DFT results

crystal; symmetry; theory; calculated direct band gap [eV]
Sr2LiIO6; C2/m, No. 12; HSE06; 4.69